Calculations on the Na$_3$RhAu$_2$Sn$_3$ (11$\bar{2}$1) surface in P$\bar{6}$2m, no. 189 (slab: large) with RPBE (remark: relaxed again to a volume 9% larger than its try's) yield a RPBE adsorption energy of H of -0.22 eV, a *CH$_3$ adsorption energy ΔE from RPBE of 0.86 eV and a DFT-RPBE adsorption energy of atomic hydrogen minus that of CH$_3$ of -1.08 eV.

Calculations on MgBi$_2$ in C2/m, no. 12 with r²SCAN+rVV10 yield a ΔH$_f$ of -0.05 eV atom⁻¹.